Calculated properties

The band of the bend of OH bonded to Si (the higher in wavenumber of 2 such; one mode per cell) on 4H-SiC(0001) with 1 ML of OH atop the surface Si atoms (cell area 1.0 nm²) was studied in DFT (PBEsol) (remark: not checked against measurements; an idealized termination), where its absolute IR intensity A per cell (E-field perpendicular to the surface) equals 390 km/mol.
The band of the Si-H stretch of SiH bonded to three Si (2 modes per cell) at the reacting site before the step BH3(g) + H* → BH2* + H2(g) (at a surface Si atom) on Si(001)-(2×1):H surface (cell area 2.4 nm²) was studied in rev-vdW-DF2 (remark: not checked against measurements), where its absolute IR intensity A per cell (E-field perpendicular to the surface) equals 34 km/mol.
Within DFT (PBEsol), the band of the Si-O stretch of OH bonded to Si (mixed with the motion of the slab's own bonds; one mode per cell) at the reacting site before the step O-HfCl3* + H2O → O-HfCl2(OH)* + HCl (earlier: HfCl4 binds at O-H and loses Cl as HCl) on hydroxylated (101) face of α-cristobalite SiO2 with 4.9 OH nm⁻² present as single silanols (cell area 1.6 nm²) (remark: not checked against measurements) is found to have an absolute IR intensity A per cell (E-field perpendicular to the surface) of 23 km/mol.
The band of the bend of OH bonded to two Zr (the higher in wavenumber of 2 such; 2 modes per cell) at the reacting site after the step O-H* + HfCl4 → O-HfCl3* + HCl on hydroxylated (-111)-oriented monoclinic ZrO2 surface with 4.5 × 10¹⁴ bridging OH/cm² (cell area 1.3 nm²) was studied in DFT (PBEsol) (remark: not checked against measurements; the product may have lower forms; rough, from few k-points), where its in-plane IR intensity per cell (x + y) equals 150 km/mol.
Within r²SCAN+rVV10, the band of the Ge-H stretch of GeH bonded to three Ge (mixed with the Si-H stretch of SiH bonded to Ge; one mode per cell) at the reacting site after the step SiH3* → SiH* + H2(g) (at two bonded surface atoms (Ge-SiH3 and Ge-H)) on otherwise H-terminated Ge(110) (cell area 1.4 nm²) (remark: not checked against measurements; this method's intensities are noisy on Si and Ge, and weak ones by twofold or more; the product may have lower forms) is found to have an absolute IR intensity A per cell (E-field perpendicular to the surface) of 11 km/mol.
Within DFT (PBEsol), the band of the bend of OH bonded to two Al (the lower in wavenumber of 2 such; 2 modes per cell) at the reacting site before the step O-H* + Hf(OMe)4 → O-Hf(OMe)3* + MeOH on hydroxylated α-Al2O3(0001), with 15.3 bridging OH per nm² (1.4 nm² cell) (remark: not checked against measurements; less sure, as it couples to atoms that were held; rough, from few k-points) is found to have an in-plane IR intensity per cell (x + y) of 760 km/mol.
Within r²SCAN+rVV10, the band of the symmetric N-H stretch of NH2 bonded to two Hf (4 modes per cell) on aminated monoclinic HfO2(001), with 3.8 bridging NH2 and 3.8 bridging OH per nm² (cell area 1.1 nm²) (remark: not checked against measurements) is found to have an absolute IR intensity A per cell (E-field perpendicular to the surface) of 5.8 km/mol.
Within DFT (PBEsol), the band of the C-H stretch of CH bonded to two C and Hf (5 modes per cell) at the reacting site after the step N-H* + HfCp(NMe2)3 → N-Hf(C5H5)(NMe2)2* + HNMe2 on β-Si3N4(0001) functionalized with NH2 at 6.0/nm² and NH at 6.0/nm² (cell area 1.5 nm²) (remark: not checked against measurements; the product may have lower forms) is found to have an absolute IR intensity A per cell (E-field perpendicular to the surface) of 2.1 km/mol.